Crystal; Case; Method; Remark; Number of the slab's bonds left broken between the atoms that remain, after relaxing; Number of bonds newly made in the slab between the atoms left, after relaxation
fluorinated m-HfO2(-111) slab with F coverage of 18.3 nm⁻²; one impact of a neutral 25 eV Ar atom, incident at 75° from the normal, on a line that passes 0.66 Å from F 1.8 Å above the top and 1.29 Å from F 1.0 Å above the top, slab at 0 K; r²SCAN molecular dynamics; "not checked against measurements; one trajectory, not a mean"; 4; 1